When Se substituting for O (Se_O) in tetragonal rutile SnO2 is calculated with DFT (r2SCAN) (remark: this charge state isn't settled), the shortest Se–O separation, defect charge +6 is 1.72 angstrom, the displacement of Se from the lattice site in charge state +6 is 1.61 angstrom, the shortest Se–O separation, defect charge +4 is 1.77 angstrom, the displacement of Se from the lattice site in charge state +4 is 1.61 angstrom, the shortest Se–Sn separation, defect charge +1 is 2.39 angstrom and the displacement of Se from the lattice site in charge state +1 is 0.56 angstrom.
When the reaction Al(N(CH3)3)* → Al* + N(CH3)3* on Rh(111) precovered with 11.9 AlF per nm² (1.01 nm² cell) is calculated with rev-vdW-DF2 (remark: this method missed its lab check on clean surfaces' barriers; the layer rearranges into a higher form than its reference, and a lower one may exist; the search may have missed a lower arrangement of the layer; only an estimate, as no saddle converged; it binds differently on the clean surface), the difference in gas-referenced transition-state energy between the covered and clean surfaces (covered − clean) is 2.68 eV.
We ran r2SCAN+rVV10 on the reaction W(CO)6 → W(CO)5* + CO at a full inhibitor layer of aniline (bound by aniline + OH* → C6H6N* + H2O; 4.5 per nm²), less one molecule per cell, on a-Al2O3 (7.2 OH/nm²) (1.11 nm² surface unit cell) (remark: not checked against measurements; one patch of a glass that a learned potential made; the slab has a lower form) and found that its ΔE_r for forming the adsorbed products from the non-interacting reactants is 2.06 eV and its E(separated products) − E(separated reactants) is 2.16 eV.
When a C atom (bonded to 4 Si at 1.88 to 2.02 Å; 2.0 Å from the defect's centre; 1.2 Å into the 4H-SiC from the interface at the Si face (0001) of 4H-SiC) at a Si dangling bond (backed by three C) (charge -1; 0.4 Å into the 4H-SiC from the interface at the Si face (0001) of 4H-SiC) in a stack of SiO2 on the {0001} faces of 4H-SiC (structural model 3) is calculated with hybrid DFT (HSE06) (remark: one small model of the interface), the q_IAO(C) in the ground state is -1.03 e.
We ran harmonic transition-state theory on rev-vdW-DF2 on the surface reaction CH2C(ads) → CH2(ads) + C(ads) on Si-terminated PtSi(011) (lattice constants b < a < c) (remark: this method missed its lab check on barriers) and found that its log10 of the reverse rate constant in s⁻¹ at 300 °C, per site at unit coverages is 3.3.
We ran harmonic transition-state theory on RPBE//rev-vdW-DF2 on CH2OH_ads → CHOH_ads + H_ads on silicon-terminated NbSi2(10-12) and found that its 200 °C forward rate constant, log10(k/s⁻¹) is 4.7, its 300 °C forward rate constant, log10(k/s⁻¹) is 6.3 and its 400 °C forward rate constant, log10(k/s⁻¹) is 7.4.
When a free-standing 1.02 nm thick (100) film of Al3Sc [Pm-3m] (5 atomic layers, both faces Al-terminated) is calculated with RPBE on rescaled r2SCAN geometries (remark: not checked against measurements), the energy per atom relative to the bulk crystal at 0 K (excess atoms referenced to Al metal) is 0.243 eV per atom and the nominal-area surface energy γ (0 K, excess atoms at the chemical potential of bulk Al metal) is 1.14 J/m^2.
We ran r2SCAN + transition-state theory with a kT/h prefactor on unsaturated Si bond on an Si atom bonded to one Ge, one O and one Si near the interface of HfO2/SiO2 on Si0.5Ge0.5(001) with the in-plane lattice constant of Si (0.7 Å into the Si0.5Ge0.5 from interface 1, the upper (001) face of Si0.5Ge0.5 against SiO2, total charge 0, reaction: Si• + HF → Si-F + H) (remark: one path at one site in one model; the released atom ends up bonded, not free; not checked against measurements) and found that its log10 of the ZPE-corrected forward rate constant in s⁻¹ at 125 °C is 1.7, its log10 of the ZPE-corrected forward rate constant in s⁻¹ at 400 °C is 6.5, its log10(k_reverse [s⁻¹]) at 125 °C, incl. ZPE is -9.0 and its log10(k_reverse [s⁻¹]) at 400 °C, incl. ZPE is 0.2.